DFT results

## La2AcTaO7 [No. 63]
r²SCAN results
average volume per atom: 15 Å^3/atom

## Ta2W [No. 139]
PBEsol with the coupling to phonons results
Sommerfeld coefficient: 10.08 mJ/(mol K²)

## BaSrIn4P4 [No. 164]
GGA-PBE results
mass density: 4.83 g/cm3
formation energy ΔE_cp relative to the most competing phases: 0 meV atom⁻¹
E_coh: 3.28 eV per atom

## corundum-type Mg4Ta2O9
r²SCAN+rVV10 results
ΔH_f: -3.1 eV per atom

## La4Pt2Au [No. 43]
r²SCAN results
B: 57 GPa
elastic shear modulus: 9 GPa
Young's modulus E: 26 GPa

## NaLi3Zn2Cl8 [P21/m]
r²SCAN+rVV10 results
net magnetic moment μ: 0.0 μB/atom

## Mg6Ta2SiC [No. 156]
r²SCAN results
solar absorption efficiency of a flat surface: 25 %
−ε′/ε″ (532 nm): 1.21
reflectance at 532 nm: 75 %
visible light transmittance of a film 10 nm thick: 21 %
polarised reflectance contrast ΔR at 532 nm: 3 points

## SrCa2C3S [P21]
a switching path results
ideal switching field: 20.7 MV/cm